* CsTlK2I4 (P2/m): r2SCAN+rVV10 formation energy from the elements -1.65 eV atom⁻¹